Computed values

CoK2O3 (space group C2/m) / r2SCAN meta-GGA / density 2.91 g cm⁻³ / E_hull (compound itself excluded from the hull) 31 meV atom⁻¹ / crystal binding energy relative to isolated atoms 3.96 eV per atom
Fe21Zn2Mg7O39N (space group Cm) / r2SCAN meta-GGA / density 4.70 g cm⁻³ / E_hull (compound itself excluded from the hull) 58 meV atom⁻¹ / crystal binding energy relative to isolated atoms 5.13 eV per atom
NbVMn4 (space group F-43m) / r2SCAN meta-GGA / density 7.29 g cm⁻³ / E_hull (compound itself excluded from the hull) 148 meV atom⁻¹ / crystal binding energy relative to isolated atoms 3.95 eV per atom / electronic DOS g(EF) 0.71 per eV per atom
Hg2Te (space group Imm2) / r2SCAN+rVV10 / density 8.95 g cm⁻³ / E_hull (compound itself excluded from the hull) 53 meV atom⁻¹ / crystal binding energy relative to isolated atoms 1.38 eV per atom / electronic DOS g(EF) 0.06 per eV per atom
AlGa2InO6 (space group C2) / r2SCAN meta-GGA / density 5.65 g cm⁻³ / E_hull (compound itself excluded from the hull) 19 meV atom⁻¹ / crystal binding energy relative to isolated atoms 5.19 eV per atom
RuIr2O7 (space group P21212) / r2SCAN+rVV10 / density 9.50 g cm⁻³ / E_hull (compound itself excluded from the hull) 34 meV atom⁻¹ / crystal binding energy relative to isolated atoms 5.13 eV per atom / electronic DOS g(EF) 0.44 per eV per atom
ZnMnO2 (space group Cm) / r2SCAN+U / density 5.04 g cm⁻³
Sr3La2Sb4 (space group R3) / r2SCAN meta-GGA / density 5.32 g cm⁻³ / E_hull (compound itself excluded from the hull) 65 meV atom⁻¹ / crystal binding energy relative to isolated atoms 3.94 eV per atom